Calculated properties

## TiFeI6 (R3), sheet, 2 layers
DFT-LDA results
work function φ: 5.45 eV

## ordered W0.6Mo0.4 (Fmmm), (0 1 0) slab, slab thickness = 8.9 Å
r2SCAN meta-GGA results
work function φ: 4.80 eV

## ordered In0.5Ga0.5Te, neutral In-site vacancy in a sheet, supercell of 36 atoms
GGA-PBE results
remark: doubtful
work function φ: 4.71 eV

## GeNiPtSi (P21/m), (0 1 0) slab, slab thickness = 3.6 Å
GGA-PBE results
work function φ: 4.49 eV